Simulation summary

At the r2SCAN level, Ca2N2S (No. 15) (at 2 GPa) shows a density of states N(E) averaged over approximately EF ± 0.2 eV of 0.476 states/eV per atom.
At the LAK level, Ti4Mn3Fe (No. 123) shows a density of states N(E) averaged over approximately EF ± 0.2 eV of 0.996 states/eV per atom.
At the r2SCAN level, hexagonal FeGe (+3% uniaxial strain along [0001], other dimensions held) shows a density of states N(E) averaged over approximately EF ± 0.2 eV of 0.506 states/eV per atom, a spin polarization near the Fermi level of 0.88 %, a largest local magnetic moment (spin contribution) of 2.440 Bohr magnetons, an energy relative to the unstrained structure of 8.768 meV per atom and a stress along the uniaxial loading direction (positive for tension) of 6.054 GPa. When unstrained FeGe (hexagonal, P6/mmm) is measured, the ordered moment is 1.67 μB (for Fe, 4.2 K).
At the PBEsol level, CuZnF5 (No. 12) shows a density of states N(E) averaged over approximately EF ± 0.2 eV of 0.182 states/eV per atom, a spin polarization near the Fermi level of 35.35 % and a largest local magnetic moment (spin contribution) of 0.610 Bohr magnetons.
At the r2SCAN level, PtNiGeSi (No. 99) shows a density of states N(E) averaged over approximately EF ± 0.2 eV of 0.224 states/eV per atom and an average Fermi velocity of 6.453 10⁵ m/s.
According to PBEsol, Ta3Ru4Cu (No. 47) (+2% uniaxial strain along [001], other dimensions held) has a density of states N(E) averaged over approximately EF ± 0.2 eV of 0.346 states/eV per atom, an energy relative to the unstrained structure of 6.446 meV per atom and a stress along the uniaxial loading direction (positive for tension) of 7.117 GPa.
At the r2SCAN level, CaAu5Si2 (Immm) (+1% uniaxial strain along [010], other dimensions held) shows a density of states N(E) averaged over approximately EF ± 0.2 eV of 0.296 states/eV per atom, an energy relative to the unstrained structure of 1.281 meV per atom and a stress along the uniaxial loading direction (positive for tension) of 2.108 GPa.
According to LAK, GeIn2Te4 (I-4m2) has a density of states N(E) averaged over approximately EF ± 0.2 eV of 0.470 states/eV per atom.
According to PBEsol, HfV2NiSi2 (No. 166) (on the lattice of TiV2NiSi2) has a density of states N(E) averaged over approximately EF ± 0.2 eV of 1.034 states/eV per atom.
According to LDA, Ag (-0.75% biaxial strain in the (110) plane) has a density of states N(E) averaged over approximately EF ± 0.2 eV of 0.269 states/eV per atom and an average Fermi velocity of 14.05 10⁵ m/s.
At the r2SCAN level, TiMnCoGa (No. 216) (-2.4% biaxial strain in the (001) plane) (remark: doubtful) shows a density of states N(E) averaged over approximately EF ± 0.2 eV of 0.847 states/eV per atom, an average Fermi velocity of 2.156 10⁵ m/s, a spin polarization near the Fermi level of -36.16 %, a largest local magnetic moment (spin contribution) of 3.413 Bohr magnetons, an energy relative to the unstrained structure of 3.860 meV per atom and an avg. in-plane stress (+ = tension) of -1.645 GPa.
According to vdW-DF-C09, Pd7In (No. 139) (at 7.5 GPa) has a density of states N(E) averaged over approximately EF ± 0.2 eV of 1.210 states/eV per atom.
According to PBEsol, Li4Ag (No. 87) (on the lattice of Au4Ag) has a density of states N(E) averaged over approximately EF ± 0.2 eV of 0.397 states/eV per atom.
According to PBEsol, Co6Al (No. 148) has a density of states N(E) averaged over approximately EF ± 0.2 eV of 1.334 states/eV per atom, a spin polarization near the Fermi level of -72.86 % and a largest local magnetic moment (spin contribution) of 1.669 Bohr magnetons.
At the LDA level, Ta2Re (No. 139) shows a density of states N(E) averaged over approximately EF ± 0.2 eV of 0.350 states/eV per atom, an average Fermi velocity of 8.052 10⁵ m/s, a modulus of rigidity (Hill average) of 134.9 GPa, an E_VRH of 349.7 GPa, an elastic stiffness constant C11 of 488.0 GPa and an elastic stiffness constant C12 of 196.8 GPa.
At the rSCAN level, SrCaAu2Ga2 (No. 164) (remark: doubtful: the k-mesh, or the interpolation on it, may be too coarse) shows a density of states N(E) averaged over approximately EF ± 0.2 eV of 0.532 states/eV per atom.